Compound & Theory & Shortest silicon-silicon bond from adsorbate to surface [Å] & Shortest Si-Zr distance (adsorbate Si, surface Zr) [Å] & Shortest C-Si distance (adsorbate C, surface Si) [Å] & Longest C–C bond in the adsorbed species [Å] & C-Si bond length of the adsorbed species [Å] & Si-H bond length of the adsorbed species [Å] \\
\hline
cyclo[C(CH3)(SiH)CHCHCHCH] adsorbed on Si-terminated ZrSi2(021) (axes c < a < b) & rev-vdW-DF2 & 2.42 & 2.78 & 1.97 & 1.57 & 1.95 & 1.50 \\